Simulation summary

first transition state for Sc–N bond cleavage in Sc(OH)₂(H₂O)-NHSc(OH)₂(H₂O) (ScN cluster model) by H₃PO₄ in water, 3 further explicit waters, etchant at 1 mol/L, a path on which the metal first binds the new group; at this point: Sc-O forms by ωB97M-V/SMD//B3LYP-D4 -> Wiberg index of the scissile Sc–N bond to the leaving group 0.48, net atomic charge of the scandium centre from intrinsic atomic orbitals 1.43 e, IAO charge on the leaving N -1.02 e, forming-bond Sc–O Wiberg index 0.07